Calculated properties

r²SCAN+U+rVV10 predicts that Br4CuMn (P2/c) has a magnetic moment of 0.67 μB/atom.
r²SCANh gives LaLu3O6 (R3) a magnetic moment of 0.00 μB/atom.
PBEsol predicts that CaCoN (P42/mmc) has a magnetic moment of 0.00 μB/atom.
PBE predicts that LuCo4B4 (P42/nmc) has a magnetic moment of 0.00 μB/atom.
r²SCAN+D4 gives Br3O10P5 (R3m) a magnetic moment of 0.00 μB/atom.
HSE06 predicts that CuKTe3Zr (Cmcm) has a magnetic moment of 0.00 μB/atom.
r2SCAN predicts that CuMg2Sc (P4/nmm) has a magnetic moment of 0.00 μB/atom.
r2SCAN predicts that AsBaFRu (P4/nmm) has a magnetic moment of 0.00 μB/atom.
PBE predicts that Ir4Os2TaZr (I4/mmm) has a magnetic moment of 0.00 μB/atom.
r2SCAN gives CaBi3 (Cmcm) a magnetic moment of 0.00 μB/atom.
PBE gives Fe2Si3Ta3 (P63/mcm) a magnetic moment of 0.00 μB/atom.
r2SCAN gives AuNa2NbO2 (P-6m2) a magnetic moment of 0.00 μB/atom.
r2SCAN gives F6K2NaTl (Fm-3m) a magnetic moment of 0.00 μB/atom.
r²SCAN+U gives FeO2 (I41/amd) a magnetic moment of 0.00 μB/atom.
vdW-DF3-opt2 predicts that AgBiCl2S (Cmcm) has a magnetic moment of 0.00 μB/atom.
r2SCAN predicts that AgKO6V2 (C2/c) has a magnetic moment of 0.00 μB/atom.